r2SCAN ΔSCF on HSE06 geometries gives an As atom (bonded to 2 Ga at 2.42 to 2.54 Å, 1 Al at 2.51 Å and 1 In at 2.62 Å; 1.5 Å from the defect's centre; 0.7 Å into the In0.5Ga0.5As from the interface) at an As dangling bond (backed by two Ga and one In) with added F (charge -2; 0.7 Å into the amorphous Al2O3 from the interface) in a stack of Al2O3-covered In0.5Ga0.5As(110) (remark: atoms' shifts narrowly missed their lab check; one small model of the interface; the alloy is an ordered stand-in; the passivant doesn't stay bonded at the defect; the defect has rebonded away from its first site) an As 3d binding energy minus its average over interior sites of the In0.5Ga0.5As without the defect of -0.57 eV.

CCSD(T)//ωB97X-D3(BJ) predicts that the gas-phase ion-pair formation e⁻ + AlMe2(OPh) → AlMe(OPh)⁺ (rearranged) + CH3⁻ + e⁻ (remark: not checked against measurements) has a thermodynamic energy threshold E_thr at 0 K of 9.89 eV.